DFT results

Q: What does PBEsol give for CdZnSeTe (P3m1) ((0001) plane strained biaxially by +1%, remaining dimensions unchanged)?
A: The energy relative to the unstrained cell is 1.476 meV/atom and the mean in-plane stress, positive in tension is 1.005 GPa.

Q: What does SevenNet-0 (machine-learned potential) give for a sheet of SnSe (+1% biaxial strain in its plane)?
A: The energy relative to the unstrained cell is 1.230 meV/atom and the mean in-plane stress, positive in tension is 0.403 N/m.

Q: What does LDA give for HfZr$_3$O$_8$ (Amm2) (biaxial ε$_∥$ = +0.75%, (001) plane) (remark: doubtful: it includes the strain energy of another functional's geometry)?
A: The energy relative to the unstrained cell is 13.89 meV/atom.

Task: estimate the r²SCAN+rVV10 result for PbSb$_2$Te$_4$ (R$\bar{3}$m) (biaxial ε$_∥$ = +3%, (0001) plane).
Answer: energy relative to the unstrained cell 12.20 meV/atom and mean in-plane stress, positive in tension 1.902 GPa

Task: estimate the bond-order (force field) result for CdZnTe2 (P3m1) (-1.5% uniaxial strain along [11-20]).
Answer: energy relative to the unstrained cell 0.671 meV/atom and uniaxial stress, positive in tension -0.532 GPa

Q: What does PET-OMat-S (machine-learned potential) give for PdNiSi2 (Pmn21) (+3.6% shear strain between [001] and [100])?
A: The energy relative to the unstrained cell is 4.610 meV/atom and the shear stress is 2.969 GPa.

Q: What does PET-OMat-S+D3(BJ) (machine-learned potential) give for 1T-SnSSe (biaxial ε$_∥$ = -0.8%, (0001) plane)?
A: The energy relative to the unstrained cell is 1.336 meV/atom and the mean in-plane stress, positive in tension is -1.136 GPa.

Q: What does rev-vdW-DF2 give for W2Mo2SeTe7 (P3m1) (+2% biaxial strain in the (0001) plane, other dimensions held) (remark: doubtful)?
A: The energy relative to the unstrained cell is 9.261 meV/atom.

Task: estimate the PBEsol result for Li$_2$Zn$_3$Te$_4$ (P$\bar{4}$3m) (biaxial ε$_∥$ = -0.8%, (111) plane).
Answer: energy relative to the unstrained cell 0.806 meV/atom and mean in-plane stress, positive in tension -0.594 GPa

Task: estimate the EAM (force field) result for CsCl-type CuZr (biaxial ε$_∥$ = +1%, (111) plane).
Answer: energy relative to the unstrained cell 2.494 meV/atom and mean in-plane stress, positive in tension 2.336 GPa

Task: estimate the SevenNet-0 (machine-learned potential) result for Fe2Co2PtNi3 (Pmm2) (-1.6% uniaxial strain along [100]).
Answer: energy relative to the unstrained cell 0.554 meV/atom and uniaxial stress, positive in tension -0.927 GPa

Task: estimate the PET-OMAD-S (machine-learned potential) result for 15R-ZnS (biaxial ε$_∥$ = -1%, (0001) plane).
Answer: energy relative to the unstrained cell 1.948 meV/atom and mean in-plane stress, positive in tension -1.629 GPa